Simulation summary

| compound | case | theory | remark | result |
|---|---|---|---|---|
| a-InGaZnO₄ obtained at a quenching rate of 270 K ps⁻¹ | In atom (bonded to 5 O; 3.90 Å from the defect) at an O vacancy with one H 2.1 Å away (charge -1; as H on metal; the missing O was bonded to 1 Ga and 3 Zn; the metals nearest to the vacant site are Ga at 1.7 Å, Zn at 1.8 Å, Zn at 2.0 Å, Zn at 2.6 Å and Zn at 2.7 Å) | r2SCAN | such values missed their lab check, which had only other elements; a learned potential made the glass; it may ionize in a larger cell; metals trap two of the electrons, and in HSE06 such forms are almost never as stable as charge +1; includes a lasting rearrangement of the glass; the sign means little, as η is near 1 | ¹¹⁵In quadrupole coupling C_Q (eQV_zz/h) -235 MHz; η (EFG) 0.90 |
| amorphous indium gallium oxide with an atomic In:Ga ratio of 3:1 | In atom (bonded to 6 O; to 5 O without the defect; 2.55 Å from the defect) at interstitial H (charge +1; as a hydroxyl; nearest metals Ga at 2.2 Å, In at 2.6 Å, In at 3.0 Å, Ga at 3.1 Å and In at 3.2 Å) | LAK on r2SCAN geometries | such values missed their lab check, which had only other elements; a learned potential made the glass | ¹¹⁵In quadrupole coupling C_Q (eQV_zz/h) 155 MHz |
| amorphous In-Ga-Zn oxide (In:Ga:Zn = 10:1:1) | In atom (neighbours O at 2.11, 2.16, 2.18 and 2.22 Å; H at 1.76 Å; nearest metal In at 3.09 Å; 1.76 Å from the defect) at an O vacancy with one H 2.3 Å away (charge -1; as H on metal; the missing O was bonded to 3 In; the metals nearest to the vacant site are In at 1.5 Å, In at 1.9 Å, In at 2.3 Å, In at 3.1 Å and In at 3.5 Å) | LAK on r2SCAN geometries | such values missed their lab check, which had only other elements; a learned potential made the glass; it may ionize in a larger cell; metals trap two of the electrons, and in HSE06 such forms are almost never as stable as charge +1 | ¹¹⁵In quadrupole coupling C_Q (eQV_zz/h) -328 MHz; η (EFG) 0.72 |
| amorphous multicomponent oxide with In, Ga and Zn cations in a mole ratio of 2:3:1 | In atom (with a share of the trapped electrons; neighbours O at 2.12, 2.18, 2.21 and 2.23 Å; nearest metal Ga at 2.61 Å; 1.56 Å from the defect) at an O vacancy with one H 4.2 Å away (charge -1; as H on metal; the missing O was bonded to 2 In and 2 Ga; the metals nearest to the vacant site are In at 1.6 Å, Zn at 1.8 Å, Ga at 1.9 Å, Ga at 3.1 Å and Ga at 3.6 Å) | HSE06 on r2SCAN geometries | such values missed their lab check, which had only other elements; a learned potential made the glass; it may ionize in a larger cell; metals trap two of the electrons, and in HSE06 such forms are almost never as stable as charge +1 | ¹¹⁵In quadrupole coupling C_Q (eQV_zz/h) -211 MHz; η (EFG) 0.84 |
| amorphous multicomponent oxide with In, Ga and Zn cations in a mole ratio of 3:1:2 | In atom (with a share of the trapped electrons; neighbours O at 2.08, 2.14, 2.19, 2.29 and 2.43 Å; nearest metal Ga at 2.85 Å; 2.31 Å from the defect) at an O vacancy (charge 0; the missing O was bonded to 3 In and 1 Ga; nearest metals In at 1.5 Å, Ga at 1.8 Å, In at 2.3 Å, In at 2.4 Å and Zn at 3.0 Å) | LAK on r2SCAN geometries | such values missed their lab check, which had only other elements; a learned potential made the glass; it may ionize in a larger cell | ¹¹⁵In quadrupole coupling C_Q (eQV_zz/h) 245 MHz; η (EFG) 0.44 |
| amorphous In-Ga oxide (In:Ga = 1:5) | In atom (bonded to 6 O; 3.77 Å from the defect) at an O vacancy holding one H (charge +1; as H on metal; the missing O was bonded to 1 In and 2 Ga; nearest metals Ga at 1.9 Å, Ga at 2.1 Å, In at 2.2 Å, Ga at 3.6 Å and Ga at 3.6 Å) | HSE06 on r2SCAN geometries | such values missed their lab check, which had only other elements; a learned potential made the glass | ¹¹⁵In quadrupole coupling C_Q (eQV_zz/h) 357 MHz |
| amorphous In-Ga oxide (In:Ga = 1:2) | In atom (bonded to 5 O; to 6 O without the defect; 1.99 Å from the defect) at an O vacancy (charge 0; the missing O was bonded to 3 In and 1 Ga; nearest metals Ga at 1.8 Å, In at 2.0 Å, In at 2.0 Å, In at 2.8 Å and In at 3.6 Å) | LAK on r2SCAN geometries | such values missed their lab check, which had only other elements; a learned potential made the glass | ¹¹⁵In quadrupole coupling C_Q (eQV_zz/h) 280 MHz |
| amorphous indium zinc oxide with an atomic In:Zn ratio of 2:1 | In atom (bonded to 6 O at 2.07 to 2.46 Å), quenched structure 7, no defects | HSE06 on r2SCAN geometries | such values missed their lab check, which had only other elements; a learned potential made the glass; the sign means little, as η is near 1 | ¹¹⁵In quadrupole coupling C_Q (eQV_zz/h) -314 MHz |